Within PBEsol, Te2SeSO8 [Cm] (+0.5% uniaxial strain along [010]) is found to have an electron effective mass of 0.49 m_0.
Within r²SCAN+D3(BJ), AsITe [P21/m, No. 11] is found to have an electron effective mass of 0.24 m_0.